Computed values

According to r2SCAN, an In vacancy near the interface of pseudomorphic In$_{0.5}$Ga$_{0.5}$As on InP(001) (depth 3.7 Å in InP from interface 1, 4 P nearest neighbours) (remark: one site in one model; shallow levels aren't counted; the defect moves or rebonds away from this site) has a stable charge across the gap of In0.5Ga0.5As of 1 e. At the r2SCAN level, an In vacancy near the interface of Al2O3 on cation-terminated In0.5Ga0.5As(001) (6.4 Å into the In0.5Ga0.5As from interface 2, the lower cation-terminated (001) face of In0.5Ga0.5As against Al2O3, at a site bonded to 4 As) (remark: one site in one model; shallow levels aren't counted; the defect moves or rebonds away from this site) shows a stable charge across the gap of In0.5Ga0.5As of 1 e.